Simulation summary

GGA-PBEsol predicts that a (101) slab of praseodymium cobalt boride PrCo2B2 in I4/mmm, No. 139 (d_slab = 6.6 Å) has a specific surface energy of 2.58 J/m^2.